Computed values

tetragonal (P42/nmc) ZrO2 co-doped with 6.25 at.% Ge and 6.25 at.% Ce (cation basis) (fully relaxed, single Zr28Ge2Ce2O64 SQS) was studied in HSE06 hybrid DFT (remark: not checked against measurements), where its mean optical permittivity equals 4.78. Pca2₁ ZrO2:C (1.56% anion-site substitution, 1.56% of O sites vacant for charge compensation) (relaxed lattice, Zr32CO62 simulation cell) was studied in HSE06 hybrid DFT (remark: not checked against measurements), where its mean optical permittivity equals 4.81. Within r2SCAN meta-GGA, tetragonal (P42/nmc) ZrO2 with Sr on 3.12% of the cation sites and Nb on 6.25% of the cation sites (stress-free, one quasi-random Zr29Nb2SrO64 cell) (remark: not checked against measurements) is found to have a mean optical permittivity of 5.10. Sc/V co-substituted HfO2 (monoclinic, P21/c) with cation fractions of 9.38% and 9.38%, respectively (fully relaxed, single Hf26Sc3V3O64 SQS) was studied in r2SCAN+rVV10 (remark: not checked against measurements), where its mean optical permittivity equals 4.95. tetragonal (P42/nmc) ZrO2 co-doped with 6.25 at.% Sr and 6.25 at.% W (cation basis) (fully relaxed, single Zr28Sr2W2O64 SQS) was studied in r2SCAN meta-GGA (remark: not checked against measurements; the tetragonal cell is distorted, and is tetragonal only on average), where its mean optical permittivity equals 5.01. tetragonal (P42/nmc) HfO2 with Ba on 6.25% of the cation sites and W on 6.25% of the cation sites (stress-free, one quasi-random Hf28Ba2W2O64 cell) was studied in DFT-LDA (remark: not checked against measurements; the tetragonal cell is distorted, and is tetragonal only on average), where its mean optical permittivity equals 5.28. La/V co-substituted HfO2 (monoclinic, P21/c) with cation fractions of 6.25% and 6.25%, respectively (fully relaxed, single Hf28La2V2O64 SQS) was studied in HSE06 hybrid DFT (remark: not checked against measurements), where its mean optical permittivity equals 4.37. polar orthorhombic (Pca21) ZrO2 with Si on 3.12% of the cation sites and Sn on 3.12% of the cation sites (stress-free, one quasi-random Zr30SiSnO64 cell) was studied in r2SCAN+rVV10 (remark: not checked against measurements), where its mean optical permittivity equals 4.98. Within DFT (PBEsol), P42/nmc tetragonal HfO2 containing 12.5% cerium on the metal sites (epitaxially strained to the (001) plane of the polar phase at -2% biaxial strain, in its own lowest-energy orientation, single Hf28Ce4O64 SQS) (remark: not checked against measurements; the tetragonal cell is distorted, and is tetragonal only on average; the cell is held, and may deform if free) is found to have a mean optical permittivity of 5.48. Mg/Mo co-substituted HfO2 (monoclinic, P21/c) with cation fractions of 3.12% and 3.12%, respectively (fully relaxed, single Hf30MgMoO64 SQS) was studied in HSE06 hybrid DFT (remark: not checked against measurements), where its mean optical permittivity equals 4.33. monoclinic (P21/c) Hf0.5Zr0.5O2 with Y on 9.38% of the cation sites and V on 9.38% of the cation sites (stress-free, one quasi-random Hf13Zr13Y3V3O64 cell) was studied in HSE06 hybrid DFT (remark: not checked against measurements), where its mean optical permittivity equals 4.51. polar orthorhombic (Pca21) ZrO2 with Ca on 6.25% of the cation sites and Ta on 12.5% of the cation sites (fully relaxed, single Zr26Ta4Ca2O64 SQS) was studied in DFT (PBEsol) (remark: not checked against measurements), where its mean optical permittivity equals 5.51. Within DFT-LDA, Ti-doped polar orthorhombic Hf0.25Zr0.75O2 (Pca2₁) with Ti on 3.12% of cation sites (fully relaxed, single Zr24Hf7TiO64 SQS) (remark: not checked against measurements) is found to have a mean optical permittivity of 5.50. Within DFT (PBEsol), polar orthorhombic (Pca21) Hf0.5Zr0.5O2 with Ga on 3.12% of the cation sites and P on 3.12% of the cation sites (fully relaxed, single Hf15Zr15GaPO64 SQS) (remark: not checked against measurements) is found to have a mean optical permittivity of 5.23. Within DFT (PBEsol), the P21/c monoclinic phase of HfO2 with Pr dopants at 18.8% of cation sites and charge-neutralizing O vacancies at 4.69% of sites (fully relaxed, single Hf26Pr6O61 SQS) (remark: not checked against measurements) is found to have a mean optical permittivity of 4.82. polar orthorhombic (Pca21) HfO2 with La on 12.5% of the cation sites and Mo on 6.25% of the cation sites (fully relaxed, single Hf26La4Mo2O64 SQS) was studied in r2SCAN+rVV10 (remark: not checked against measurements), where its mean optical permittivity equals 4.90. Within DFT-LDA, polar orthorhombic (Pca21) HfO2 with La on 12.5% of the cation sites and compensating vacancies on 3.12% of the O sites, with the dopants filling adjacent cation planes in turn, normal to the polar phase's b axis (stress-free, Hf28La4O62 cell) (remark: not checked against measurements) is found to have a mean optical permittivity of 5.09. polar orthorhombic (Pca21) ZrO2 with Nd on 6.25% of the cation sites and compensating vacancies on 1.56% of the O sites ((111) film, -2% epitaxial strain, one Zr30Nd2O63 SQS supercell) was studied in r2SCAN meta-GGA (remark: not checked against measurements), where its mean optical permittivity equals 4.97. Within DFT (PBEsol), Hf0.25Zr0.75O2 in the tetragonal P42/nmc structure with Gd replacing 6.25% of the cations, charge-balanced by vacancies on 1.56% of the O sites (fully relaxed, single Zr23Hf7Gd2O63 SQS) (remark: not checked against measurements) is found to have a mean optical permittivity of 5.42. Hf0.75Zr0.25O2 in the tetragonal P42/nmc structure with Ga replacing 12.5% of the cations, charge-balanced by vacancies on 3.12% of the O sites (fully relaxed, single Hf21Zr7Ga4O62 SQS) was studied in r2SCAN meta-GGA (remark: not checked against measurements; the tetragonal cell is distorted, and is tetragonal only on average), where its mean optical permittivity equals 4.69. Within HSE06 hybrid DFT, t-phase HfO2 (P42/nmc) doped with 3.12% La (cation-site basis) and 1.56% H (anion-site basis) (fully relaxed, single Hf31LaO63H SQS) (remark: not checked against measurements; the tetragonal cell is distorted, and is tetragonal only on average; the cell is held, and may deform if free) is found to have a mean optical permittivity of 4.44. monoclinic (P21/c) Hf0.5Zr0.5O2 with Sr on 6.25% of the cation sites and W on 6.25% of the cation sites (stress-free, one quasi-random Hf14Zr14Sr2W2O64 cell) was studied in r2SCAN+rVV10 (remark: not checked against measurements), where its mean optical permittivity equals 4.83. Within DFT-LDA, Hf0.75Zr0.25O2 in the tetragonal P42/nmc structure with Ba replacing 6.25% of the cations, charge-balanced by vacancies on 3.12% of the O sites (fully relaxed, single Hf23Zr7Ba2O62 SQS) (remark: not checked against measurements; the tetragonal cell is distorted, and is tetragonal only on average) is found to have a mean optical permittivity of 5.17. polar orthorhombic (Pca21) ZrO2 with Mg on 6.25% of the cation sites and Nb on 12.5% of the cation sites (fully relaxed, single Zr26Nb4Mg2O64 SQS) was studied in r2SCAN+rVV10 (remark: not checked against measurements), where its mean optical permittivity equals 5.15.